Simulation summary

We ran PBEsol+D3 on a freestanding sheet of In2Te5 (indium telluride) (Cmc21) (2 layers) and found that its calculated smallest direct gap is 1.106 eV.
When a (001)-oriented slab of ScN (scandium nitride) (about 14 Å thick) is calculated with PBE, the E_vac − E_VBM is 3.6 eV.